DFT results

According to r²SCAN, N GB diffusion in bcc Ta (along the Σ3(112)[1-10] STGB) (remark: this method missed its lab check) has a segregation energy referenced to the solute's lowest-energy site in bulk Ta (negative values favor segregation) of -0.39 eV.